First-principles data

At the rev-vdW-DF2//r2SCAN+rVV10 level, the reaction O-Sb(OEt)2* + H → O-Sb(OEt)(OCHMe)* + H2 (hydrogen abstraction by a radical; following O-H* + Sb(OEt)3 → O-Sb(OEt)2* + EtOH; the grafted Sb is bonded to one O of the surface) on α-cristobalite SiO2(101) with 4.9 single silanols per nm² (1.63 nm² cell) (remark: not checked against measurements) shows an Ea (relative to the adsorbed state) of -0.04 eV, a transition-state energy relative to the separated reactants of -0.12 eV, a backward barrier from the adsorbed products of 0.51 eV and an overall barrier height, largest energy difference between any state and a later, higher one, counting desorption of 0.06 eV.